DFT results

At the r2SCAN+rVV10 level, BaCa2Ir intermetallic [Cmcm, orthorhombic] shows a Bader partial charge averaged over Ba sites of 0.79 e, a Bader partial charge averaged over Ca sites of 0.94 e and a Bader partial charge averaged over Ir sites of -2.67 e.

At the r2SCAN level, Ba3RhIn3 [C2/m] shows a Rh–In nearest-neighbor distance of 2.75 Å, a distance between nearest indium atoms of 3.15 Å, a Ba–Rh nearest-neighbor distance of 3.30 Å and a Ba–In nearest-neighbor distance of 3.52 Å.

According to r2SCAN+rVV10, C8H4F4O [P21/c, monoclinic] has an average Bader volume of C of 9.1 Å³, an average Bader volume of H of 5.9 Å³, an average Bader volume of O of 17.4 Å³ and an average Bader volume of F of 15.1 Å³.

At the r2SCAN level, Nb6NiGa2 intermetallic [P-62m, hexagonal] shows a Bader partial charge averaged over Nb sites of 0.63 e, a Bader partial charge averaged over Ni sites of -1.51 e and a Bader partial charge averaged over Ga sites of -1.13 e.

At the r2SCAN level, Ti2PdPtCu2Ga2 [P-4m2] shows a DOS at EF with SOC of 0.40 per eV per atom.

According to HSE06, C12H11Cl2N3Zn [P-1, triclinic] has a theoretical band-gap energy of 2.01 eV.

At the r2SCAN level, SrMgSn intermetallic [P-62m, hexagonal] shows an absorption cross section per particle volume (C_abs/V) for a small sphere immersed in water, 400 to 700 nm of 13 μm²/μm³ and an absorption cross section per particle volume (C_abs/V) for a small sphere immersed in water, 700 to 1350 nm of 1.2 μm²/μm³.

According to r2SCAN, Sc4NiIr2Zn [R-3m] has a Sc 3d electron count per atom (filled states) of 1.9, a DOS-weighted average of E − EF over occupied Sc 3d states of -2.52 eV, a Ni 3d electron count per atom (filled states) of 8.9, a DOS-weighted average of E − EF over occupied Ni 3d states of -2.01 eV, an Ir 5d electron count per atom (filled states) of 8.1 and a DOS-weighted average of E − EF over occupied Ir 5d states of -3.07 eV.

At the r2SCAN+U level, Pu2Br3Cl [C2/m, monoclinic] shows a magnetization M of 2.00 Bohr magnetons per atom.

At the r2SCAN level, BaCaGa2 [Pnma] shows an average Bader volume of Ba of 33.7 Å³, an average Bader volume of Ca of 17.3 Å³ and an average Bader volume of Ga of 38.7 Å³.

According to r2SCAN, CaPd2InGa intermetallic [P4/nmm, tetragonal] has a Vzz at the Ca nucleus of 0.84 ×10²¹ V/m², a η of the EFG at Ca of 0.00, a Ca quadrupolar coupling constant CQ (absolute value) of 0.826 MHz, a highest nuclear quadrupole resonance frequency of calcium of 0.177 MHz, a Vzz at the In nucleus of -3.81 ×10²¹ V/m² and a η of the EFG at In of 0.00.

At the r2SCAN+U level, bismuth cobalt manganese oxide (Bi2CoMnO6) [C2/c, monoclinic] shows an avg. spin mag. moment per Co (own + induced) of 3 μ_B and an avg. spin mag. moment per Mn (own + induced) of 3 μ_B.

At the r2SCAN level, sodium silver fluoride (NaAg5F8) [C2, monoclinic] shows an energy above the convex hull of 12 meV atom⁻¹, a crystal binding energy relative to isolated atoms of 3.09 eV atom⁻¹ and a density of 6.39 g cm⁻³.

At the r2SCAN level, BaZr(BO3)2 [R-3c, rhombohedral] shows a first-order pressure coefficient of the electronic gap of 6.3 meV/GPa, a theoretical change in band gap per unit volumetric strain of -0.55 eV, a theoretical aV (lowest direct gap) of -0.55 eV and a hydrostatic bulk modulus of 86.3 GPa.

At the r2SCAN level, SrAu4Zn6 intermetallic [P-6m2, hexagonal] shows a V/N of 18.1 Å3/atom.

According to HSE06, rubidium promethium uranium sulfide (Rb2Pm2US6) [C2/m, monoclinic] (remark: 4f levels left out) has a theoretical minimum direct band gap of 2.77 eV.